optB88-vdW predicts that an isolated sheet of ZrSnS2Se2 (-2% uniaxial strain along the shortest lattice vector) (remark: doubtful) has an E_vac − EF of 5.98 eV. GGA-PBEsol predicts that rhombohedral V4ZrN5 (vanadium zirconium nitride) in R-3m, rhombohedral has a mean atomic volume of 9.1 Å³ per atom. PET-OMAD-S (machine-learned potential) gives GaInAsSb in R3m a compression modulus of 47 GPa. GGA-PBE predicts that tetragonal Sr-Ca-Mn-Bi compound SrCaMn2Bi4 in P4mm, tetragonal (remark: not the ground state) has a net spin moment of 0.97 μ_B/atom.